Computed values

| Formula | Method | Remark | Result |
|---|---|---|---|
| HfS2/ZrS2 van der Waals heterostructure | HSE06 with r2SCAN's spin-orbit shift | - | computed E_g(ZrS2) 1.98 eV; computed E_g(HfS2) 2.01 eV |
| ZrSSe/ZrSeS van der Waals heterostructure | HSE06 with r2SCAN's spin-orbit shift | - | computed E_g(ZrSeS) 1.38 eV; computed E_g(ZrSSe) 1.38 eV |
| WSe2/BiTeCl van der Waals heterostructure | HSE06 with r2SCAN's spin-orbit shift | unreliable, as it has next to no gap | computed E_g(BiTeCl) 1.54 eV; computed E_g(WSe2) 1.72 eV |
| SrFI on WSe2 | HSE06 with r2SCAN's spin-orbit shift | - | computed E_g(WSe2) 1.72 eV; computed E_g(SrFI) 5.42 eV |
| WTeS/MoSSe van der Waals heterostructure | HSE06 with r2SCAN's spin-orbit shift | - | computed E_g(MoSSe) 1.94 eV; computed E_g(WTeS) 1.65 eV |
| MgCl2/SnS2 van der Waals heterostructure | HSE06 with r2SCAN's spin-orbit shift | - | computed E_g(SnS2) 2.46 eV; computed E_g(MgCl2) 7.44 eV |
| PtS2/WTe2 van der Waals heterostructure | HSE06 with r2SCAN's spin-orbit shift | - | computed E_g(WTe2) 1.14 eV; computed E_g(PtS2) 2.62 eV |
| BiOCl on GaSe | HSE06 with r2SCAN's spin-orbit shift | - | computed E_g(GaSe) 2.98 eV; computed E_g(BiOCl) 3.51 eV |
| CdCl2/phosphorene van der Waals heterostructure | HSE06 with r2SCAN's spin-orbit shift | - | computed E_g(phosphorene) 1.55 eV; computed E_g(CdCl2) 5.39 eV |
| antimonene/ZrSe2 van der Waals heterostructure | HSE06 with r2SCAN's spin-orbit shift | unreliable, as it has next to no gap | computed E_g(ZrSe2) 1.08 eV; computed E_g(antimonene) 1.47 eV |
| In2Se3-oct/GeS van der Waals heterostructure | HSE06 with r2SCAN's spin-orbit shift | unreliable, as it has next to no gap | computed E_g(GeS) 2.38 eV; computed E_g(In2Se3-oct) 1.50 eV |
| ZrSe2/BiClTe van der Waals heterostructure | HSE06 with r2SCAN's spin-orbit shift | - | computed E_g(BiClTe) 1.54 eV; computed E_g(ZrSe2) 1.08 eV |
| SiH/InSe van der Waals heterostructure | HSE06 with r2SCAN's spin-orbit shift | - | computed E_g(InSe) 2.39 eV; computed E_g(SiH) 2.91 eV |
| WS2 on CdPSe3 | HSE06 with r2SCAN's spin-orbit shift | - | computed E_g(CdPSe3) 2.37 eV; computed E_g(WS2) 2.04 eV |
| PtSeTe/W0.25Mo0.75Te2 van der Waals heterostructure | HSE06 with r2SCAN's spin-orbit shift | - | computed E_g(W0.25Mo0.75Te2) 1.33 eV; computed E_g(PtSeTe) 1.13 eV |
| MgCl2/WSi2N4 van der Waals heterostructure | HSE06 with r2SCAN's spin-orbit shift | - | computed E_g(WSi2N4) 2.73 eV; computed E_g(MgCl2) 7.44 eV |
| Cu2WS4 on WSTe | HSE06 with r2SCAN's spin-orbit shift | - | computed E_g(WSTe) 1.65 eV; computed E_g(Cu2WS4) 2.48 eV |
| MgCl2/SbI3 van der Waals heterostructure | HSE06 with r2SCAN's spin-orbit shift | - | computed E_g(SbI3) 2.42 eV; computed E_g(MgCl2) 7.44 eV |
| MoSi2N4 on WSTe | HSE06 with r2SCAN's spin-orbit shift | - | computed E_g(WSTe) 1.65 eV; computed E_g(MoSi2N4) 2.40 eV |
| W0.25Mo0.75S2/HfSe2 van der Waals heterostructure | HSE06 with r2SCAN's spin-orbit shift | - | computed E_g(HfSe2) 1.13 eV; computed E_g(W0.25Mo0.75S2) 2.06 eV |
| PtSeTe/MoTeSe van der Waals heterostructure | HSE06 with r2SCAN's spin-orbit shift | - | computed E_g(MoTeSe) 1.59 eV; computed E_g(PtSeTe) 1.13 eV |
| BN/BiTeCl van der Waals heterostructure | HSE06 with r2SCAN's spin-orbit shift | - | computed E_g(BiTeCl) 1.54 eV; computed E_g(BN) 5.65 eV |
| W0.75Mo0.25Se2/WTeSe van der Waals heterostructure | HSE06 with r2SCAN's spin-orbit shift | - | computed E_g(WTeSe) 1.49 eV; computed E_g(W0.75Mo0.25Se2) 1.74 eV |
| BiITe on PtSeS | HSE06 with r2SCAN's spin-orbit shift | - | computed E_g(PtSeS) 2.11 eV; computed E_g(BiITe) 1.17 eV |
| PtSe2/W0.75Mo0.25S2 van der Waals heterostructure | HSE06 with r2SCAN's spin-orbit shift | - | computed E_g(W0.75Mo0.25S2) 2.05 eV; computed E_g(PtSe2) 1.74 eV |
| HfS2 on PtSTe | HSE06 with r2SCAN's spin-orbit shift | unreliable, as it has next to no gap | computed E_g(PtSTe) 1.23 eV; computed E_g(HfS2) 2.01 eV |
| BiClTe/MoSe2 van der Waals heterostructure | HSE06 with r2SCAN's spin-orbit shift | - | computed E_g(MoSe2) 1.79 eV; computed E_g(BiClTe) 1.54 eV |
| ScOBr on WSeS | HSE06 with r2SCAN's spin-orbit shift | - | computed E_g(WSeS) 1.90 eV; computed E_g(ScOBr) 4.83 eV |
| GeSe on In2Se3-tet | HSE06 with r2SCAN's spin-orbit shift | - | computed E_g(In2Se3-tet) 1.50 eV; computed E_g(GeSe) 1.82 eV |
| WSeS/PtTe2 van der Waals heterostructure | HSE06 with r2SCAN's spin-orbit shift | - | computed E_g(PtTe2) 0.646 eV; computed E_g(WSeS) 1.90 eV |
| MoSe2 on Bi2Se3 | HSE06 with r2SCAN's spin-orbit shift | - | computed E_g(Bi2Se3) 0.915 eV; computed E_g(MoSe2) 1.79 eV |
| InOBr on MoSTe | HSE06 with r2SCAN's spin-orbit shift | - | computed E_g(MoSTe) 1.49 eV; computed E_g(InOBr) 3.65 eV |